First-principles data

Hf atom occupying an Ta site in amorphous Ru50Ta50, average over sites by DFT (r2SCAN) (remark: not checked against measurements; a learned potential made the glass; only 2 sites gave a value) => substitution energy (against bulk Hf and bulk Ta) -0.32 eV